PBEsol run on MgCdO2 (R3m), +2.4% biaxial strain in the (0001) plane finished: lowest Γ-point phonon frequency excluding acoustic modes (imaginary reported as negative) = 91.70 1/cm, direction-averaged lattice contribution to the thermal conductivity at 300 K = 20.07 W m⁻¹ K⁻¹, lattice thermal conductivity perpendicular to the c axis at 300 K = 23.24 W m⁻¹ K⁻¹, orientation-averaged phonon thermal conductivity at 300 K for isotopically pure material = 21.35 W m⁻¹ K⁻¹
r2SCAN run on CuSnF6 (P-1), -1.5% uniaxial strain along [010] finished: lowest Γ-point phonon frequency excluding acoustic modes (imaginary reported as negative) = 113.4 1/cm